At the r2SCAN level, CaBi2F8 (I4/mmm) shows a theoretical smallest direct gap of 4.527 eV.
At the MACE-MPA-0 (machine-learned potential) level, the (11-20) surface of Ba2PI (R-3m) (7.0 Å film) shows a surface energy of 0.51 J/m2.
According to r2SCAN+rVV10, a neutral oxygen vacancy defect (Va_O) (site 4 of 5) in Ca2 Mn1 O7 V1 (Cm) (simulation box of 33 atoms) has a net spin moment of the cell of 8 μB and a largest spin moment on one atom of 2.364 μB.
At the TASK level, Ni2 O7 P1 V1 (Cm) shows a largest spin moment on one atom of 1.728 μB.
According to LDA, a neutral aluminum antisite on the gallium site (Al_Ga) in ordered Zr3Ga0.5Al0.5 (P-6m2) (relative to the pure elements, supercell of 48 atoms) (remark: doubtful: it includes the strain energy of another functional's geometry) has a formation energy of 0.11 eV.
According to r2SCAN, a neutral lanthanum vacancy defect (v_La) (site 2 of 2) in Ge1 La3 Se2 (Immm) (simulation box of 30 atoms) has a mean outward shift of the defect site's first shell of neighbours of 0.090 Å and a largest shift of a host atom of 0.101 Å.
According to PBEsol, substitutional mercury on the gallium site (Hg_Ga) in Ag2 Ca4 Ga1 In1 (R-3m) (1 of 4 replaced) has a density of states within about 0.4 eV of the Fermi level of 0.628 states/eV per atom.
At the r2SCAN+D3(BJ) level, neutral oxygen at an interstitial site (O_i) in Au1 Ba1 Sn1 (Imm2) (relative to the pure elements, supercell of 24 atoms) (remark: doubtful: it includes the strain energy of another functional's geometry) shows a formation energy of -3.16 eV.
At the HSE06 level, the (110) surface of In2GeSTe2 (I4mm) (5.9 Å film) (remark: doubtful) shows a density of states within about 0.2 eV of the Fermi level of 0.305 states/eV per atom.
According to r2SCAN, As2 Pd7 Te2 Zn1 (I4/mmm) has a density of states within about 0.4 eV of the Fermi level of 0.387 states/eV per atom.
According to r2SCAN, a neutral cobalt vacancy defect (v_Co) in Al5 Co2 Ta1 (I4/mmm) (simulation box of 40 atoms) has a mean outward shift of the defect site's first shell of neighbours of -0.014 Å and a largest shift of a host atom of 0.084 Å.
At the r2SCAN level, substitutional manganese on the tungsten site (Mn_W) (next to 6 Si, 2 Ti and 4 W) in Si8 Ti3 V3 W2 (Pmm2) (1 of 4 replaced) shows a substitution energy of 0.06 eV.